DFT results

Within r2SCAN meta-GGA, La2ScNiIr2Sn3 (space group Amm2) is found to have a calculated Eg^SOC of 0.00 eV.
Ni2Pd13 (space group P-1) was studied in r2SCAN meta-GGA (remark: metallic, and in good metals electrons carry most of the heat), where its B/G equals 3.14, its compressional wave velocity equals 4.75 km/s, its transverse sound velocity equals 2.25 km/s, its average speed of sound equals 2.53 km/s, its ΘD equals 308 K and its minimum lattice contribution to the thermal conductivity equals 0.86 W/mK.
Nb3NiB7 (space group No. 63) was studied in r2SCAN meta-GGA, where its ε2^inter(3 eV) equals 12 and its ε2^inter(5 eV) equals 10.
Within r2SCAN meta-GGA, Hf2AsP (space group No. 160) is found to have a volume of 18.8 Å3/atom.
Within r2SCAN+U, Na5Pu3O12 (space group No. 189) is found to have a magnetization M of 0.25 Bohr magnetons per atom.
Within r2SCAN meta-GGA, Hf3Cu (space group No. 123) is found to have an ε2^inter(0.5 eV) of 86, an ε2^inter(0.75 eV) of 49, an ε2^inter(1 eV) of 44, an ε2^inter(1.25 eV) of 36, an ε2^inter(1.5 eV) of 34 and an ε2^inter(2 eV) of 22.
YMgGa (space group P63/mmc) was studied in r2SCAN meta-GGA, where its E_form equals -0.52 eV atom⁻¹.
La2Sc2Ge2H (space group No. 139) was studied in r2SCAN meta-GGA, where its average Bader volume of La equals 26.4 Å^3, its average Bader volume of Sc equals 12.6 Å^3, its average Bader volume of Ge equals 34.2 Å^3 and its average Bader volume of H equals 8.9 Å^3.